Simulation summary

Q: What does GGA-PBEsol give for the Mo2Nb3Ta (11-20) surface in P-3m1, #164 (film 6.8 angstroms in thickness)?
A: The workfunction is 4.69 eV.

Task: estimate the GGA-PBE result for a neutral S vacancy (next to 1 P) in a sheet of Mn2PAsS6 (30-atom simulation cell) (remark: doubtful).
Answer: workfunction 4.83 eV